Simulation summary

[HSE] an O vacancy near the interface of amorphous La2O3 on amorphous HfO2, 2.3 Å into the amorphous HfO2 from interface 1, at a site bonded to 3 Hf (remark: one site in one model; this method missed its lab check): vertical trap level ET − EV(a-La₂O₃) for charge +1 → 0 = 4.47 eV, lattice relaxation energy following the vertical +1 → 0 transition = 0.90 eV, vertical trap level ET − EV(a-La₂O₃) for charge 0 → +1 = 2.57 eV, lattice relaxation energy following the vertical 0 → +1 transition = 1.01 eV, mass-weighted structural difference between the equilibrium geometries in charge states +1 and 0 = 4.6 amu^½ Å
[HSE] extra H atom at an interstitial site near the amorphous La₂O₃/amorphous SiO₂ interface, d = 3.0 Å from interface 2 into a-La₂O₃, first shell: 1 La / 1 O (charge +1), 3 La (charge -1) (remark: one site in one model; a metastable level; the H stays a proton, with its electrons on the stack's own atoms; not converged with the cell's size; its depth differs with its charge; this method missed its lab check; includes rebonding): vertical trap level ET − EV(a-La₂O₃) for charge -1 → 0 = -0.20 eV, lattice relaxation energy following the vertical -1 → 0 transition = 1.78 eV, mass-weighted structural difference between the equilibrium geometries in charge states 0 and -1 = 19.5 amu^½ Å